Simulation summary

As1 F1 La1 Rh1(101) surface (space group P4/nmm, tetragonal), 7.3 Å thick film
functional: OFR2
remark: doubtful: the gap is so narrow that the bands may be crossed or inverted
computed lowest direct bandgap: 0.399 eV

Mg1 Zr1(001) surface (space group P4/nmm, tetragonal), 9.5 Å thick film
functional: r2SCAN+SOC
average DOS within approximately ±0.2 eV of the Fermi level: 1.203 states/eV per atom